We ran one-shot HSE06 on r2SCAN+rVV10 orbitals and geometries on a free-standing (001) film of 3 cation layers cut from polar orthorhombic (Pca21) ZrO2 (polar axis c, with 1 × (OH⁻ added on the positive face and H⁺ added on the negative face) per 27 Å² cell) (remark: this method missed its lab check; sensitive to the arrangement of H; the k-mesh can miss a band edge) and found that its bulk-referenced ionization potential of the positively polarized surface is 7.63 eV and its bulk-referenced IP on the negative side of the polarization is 7.88 eV.
We ran DFT (r2SCAN) on an O atom (neighbours In at 2.05 Å (which has 5 O), In at 2.06 Å (5 O), In at 2.14 Å (5 O); 2.54 Å from the defect) at an O vacancy holding one H (charge -1; as H on metal; the missing O was bonded to 3 In and 1 Zn; nearest metals In at 1.9 Å, In at 2.2 Å, In at 2.2 Å, In at 2.4 Å and Zn at 2.9 Å) in amorphous In-Ga-Zn oxide (In:Ga:Zn = 4:2:3) (remark: not checked against measurements; a learned potential made the glass; it may ionize in a larger cell; metals trap two of the electrons, and in HSE06 such forms are almost never as stable as charge +1; without the cell's charged background, about 0.2 eV higher per unit of positive charge; with the core hole its sign may differ) and found that its initial-state O 1s core-level shift (CLS) from the mean O binding energy in the defect-free film is -1.42 eV and its ΔEB(O 1s, initial state) with respect to the same site in the defect-free cell is -1.18 eV.
When Al- and Ta-codoped o-HfO2 (Pca2₁), Al at 3.12% and Ta at 3.12% of the cation sublattice (no applied stress, one quasirandom Hf30AlTaO64 supercell, lowest-energy route found for polarity inversion of 32 f.u., path unconstrained) is calculated with DFT (PBEsol) (remark: not checked against measurements), the polarization switching barrier is 58.5 meV per formula unit.
When the initial uptake of MoCl5 after the inhibitor pyridine (100 Pa; a full layer wherever it stays) on bare Cu(111) versus amorphous SiO2 with 4.1 OH per nm² (precursor at 10 Pa) is calculated with transition-state theory on optB88-vdW//r2SCAN+rVV10 (no better than guessing on published processes) (remark: r2SCAN+rVV10 missed its lab check on sticking probabilities; first steps on ideal surfaces, not a film's selectivity; one patch of a glass that a learned potential made; the slab has a lower form; this approach missed its lab check on selectivity), the log10 of the Cu(111)/SiO2 uptake rate ratio at 250 °C is 0.0, the log10 of the Cu(111)/SiO2 uptake rate ratio at 400 °C is 0.4 and the log10 of the Cu(111)/SiO2 uptake rate ratio at 550 °C is 0.3.